DFT results

crystal & symmetry & functional & largest sphere-integrated Ni moment magnitude [μ_B] & largest sphere-integrated N moment magnitude [μ_B] \\
\hline
monoclinic NiCa2N2 & C2/m, monoclinic & HSE06 & 0.93 & 0.11 \\